Simulation summary

Formula & System & Theory & Remark & Result \\
\hline
GaP (F-43m) with Be replacing 3.12% of the Ga atoms (7.7×10²⁰ cm⁻³) & neutral dopants in a periodic supercell, undoped r2SCAN lattice parameters, without SOC & HSE06 on r2SCAN geometries & this method missed its lab check & calculated change in the band gap on doping (between the host-like band edges) -0.023 eV \\
Ge (Fd-3m) with Se on 0.781% of the Ge sites (3.4×10²⁰ cm⁻³) & periodic array of neutral dopants, at the undoped r2SCAN lattice, no spin-orbit coupling, conduction band edge taken at L & LAK on r2SCAN geometries & not checked against measurements; its carriers are neither clearly free nor bound & calculated change in the band gap on doping (between the host-like band edges) 0.013 eV \\
P4̅m2 InAlP₂ with Te at 6.8×10²⁰ cm⁻³ on 3.12% of P sites & periodically doped ordered alloy, neutral impurities, r2SCAN cell parameters from before doping, excluding SOC & TASK on r2SCAN geometries & the same calculation in HSE06 missed its lab check; the band edge that is followed isn't the host's outermost in this method & calculated change in the band gap on doping (between the host-like band edges) -0.056 eV \\
2H-WS2 (P63/mmc) with Cl on 1% of the S sites (3.7×10²⁰ cm⁻³) & bulk layered crystal, periodic array of neutral dopants, at the undoped r2SCAN+rVV10 lattice, site symmetry m, no spin-orbit coupling & TASK on r2SCAN+rVV10 geometries & not checked against measurements; another form is close in energy, and other methods may prefer it; other states lie between the host-like edges & calculated change in the band gap on doping (between the host-like band edges) -0.029 eV \\
InAs (F-43m) with Sb on 6.25% of the As sites (1.1×10²¹ cm⁻³) & periodic array of neutral dopants, at the undoped r2SCAN+rVV10 lattice, no spin-orbit coupling & HSE06 on r2SCAN geometries & this method missed its lab check & calculated change in the band gap on doping (between the host-like band edges) 0.033 eV \\
rutile GeO₂ (P42/mnm) doped with Ti on 4.17% of the Ge sites (1.5×10²¹ cm⁻³) & neutral dopants in a periodic supercell, undoped r2SCAN lattice parameters, without SOC & HSE06 on r2SCAN geometries & this method missed its lab check & calculated change in the band gap on doping (between the host-like band edges) 0.188 eV \\
MgZnO2 (Pmc21) with Ta on 6.25% of the Mg sites (1.3×10²¹ cm⁻³) & ordered alloy, periodic array of neutral dopants, at the undoped r2SCAN lattice, site symmetry 1, no spin-orbit coupling & LAK on r2SCAN geometries & the same calculation in HSE06 missed its lab check; another form is close in energy, and other methods may prefer it & calculated change in the band gap on doping (between the host-like band edges) 0.534 eV \\
4H-SiC (P63mc) with Cd on 2.78% of the C sites (1.3×10²¹ cm⁻³) & periodic array of neutral dopants, site beside 4 Si (hexagonal), at the undoped r2SCAN lattice, site symmetry 3m, no spin-orbit coupling & TASK on r2SCAN geometries & not checked against measurements; another form is close in energy, and other methods may prefer it & calculated change in the band gap on doping (between the host-like band edges) 0.250 eV \\
cubic SrTiO3 (Pm-3m) with W on 3.7% of the Ti sites (6.2×10²⁰ cm⁻³) & periodic array of neutral dopants, at the undoped r2SCAN lattice, no spin-orbit coupling & TASK on r2SCAN geometries & the same calculation in HSE06 missed its lab check & calculated change in the band gap on doping (between the host-like band edges) 0.037 eV \\
AlSb (F-43m) with C replacing 1.56% of the Al atoms (2.7×10²⁰ cm⁻³) & neutral dopants in a periodic supercell, lattice constants fixed at the undoped r2SCAN+rVV10 values, without SOC & DFT (r2SCAN) & not checked against measurements & calculated change in the band gap on doping (between the host-like band edges) -0.011 eV \\
Hf-doped α-Ga₂O₃ (space group R-3c), 1.56% Hf on the Ga sublattice, 6.5×10²⁰ cm⁻³ & neutral dopants in a periodic supercell, undoped r2SCAN lattice parameters, without SOC & DFT (r2SCAN) & the same calculation in HSE06 missed its lab check & calculated change in the band gap on doping (between the host-like band edges) 0.049 eV \\
AlP (F-43m) with Be replacing 3.12% of the Al atoms (7.6×10²⁰ cm⁻³) & neutral dopants in a periodic supercell, undoped r2SCAN lattice parameters, without SOC & LAK on r2SCAN geometries & the same calculation in HSE06 missed its lab check & calculated change in the band gap on doping (between the host-like band edges) -0.022 eV \\
InGaZnO₄ (space group R3m) with 6.25% Tl substitution on the Zn sublattice (7.7×10²⁰ cm⁻³) & crystal with separate Ga and Zn layers, neutral dopants in a periodic supercell, undoped r2SCAN lattice parameters, without SOC & DFT (r2SCAN) & the same calculation in HSE06 missed its lab check & calculated change in the band gap on doping (between the host-like band edges) -0.130 eV \\
heavily molybdenum-doped ZnO (P63mc, 6.25% of the zinc replaced, 2.6×10²¹ dopant atoms/cm³) & periodic array of neutral dopants, undoped r2SCAN lattice, site symmetry m, no SOC & DFT (r2SCAN) & the same calculation in HSE06 missed its lab check; another form is close in energy, and other methods may prefer it & calculated change in the band gap on doping (between the host-like band edges) -0.066 eV \\
AlAs (F-43m) with Te replacing 1.56% of the As atoms (3.4×10²⁰ cm⁻³) & neutral dopants in a periodic supercell, undoped r2SCAN lattice parameters, without SOC & DFT (r2SCAN) & the same calculation in HSE06 missed its lab check & calculated change in the band gap on doping (between the host-like band edges) -0.007 eV \\
3C-SiC (F-43m) with O on 3.12% of the Si sites (1.5×10²¹ cm⁻³) & periodic array of neutral dopants, at the undoped r2SCAN lattice, site symmetry mm2, no spin-orbit coupling & HSE06 on r2SCAN geometries & not checked against measurements; other states lie between the host-like edges & calculated change in the band gap on doping (between the host-like band edges) 0.214 eV; calculated gap between the doped cell's filled and empty bands (at the sampled k-points) 1.498 eV \\
Zn₂SnO₄ (P₄₁₂₂):Zr_Sn 12.5%, 1.5×10²¹ cm⁻³ & neutral dopants in a periodic supercell, undoped r2SCAN lattice parameters, without SOC & HSE06 on r2SCAN geometries & this method missed its lab check & calculated change in the band gap on doping (between the host-like band edges) 0.176 eV \\
heavily O-doped AlN (P6₃mc) at a doping level of 6.7×10²⁰ cm⁻³ (1.39% of N replaced) & neutral dopants in a periodic supercell, undoped r2SCAN lattice parameters, without SOC & DFT (r2SCAN) & the same calculation in HSE06 missed its lab check & calculated change in the band gap on doping (between the host-like band edges) -0.142 eV \\
Zr_Ti-doped cubic SrTiO₃ (Pm-3m) at 6.25% Ti-site occupancy (1.0×10^21 cm^-3) & neutral dopants in a periodic supercell, undoped r2SCAN lattice parameters, without SOC & DFT (r2SCAN) & the same calculation in HSE06 missed its lab check; forms that distort the whole host were lower & calculated change in the band gap on doping (between the host-like band edges) 0.065 eV \\
Si (Fd-3m) substitutionally doped with 1.5×10²¹ cm⁻³ Zn (3.12 at.%) & neutral dopants in a periodic supercell, undoped r2SCAN lattice parameters, without SOC & HSE06 on r2SCAN geometries & this method missed its lab check & calculated change in the band gap on doping (between the host-like band edges) -0.365 eV \\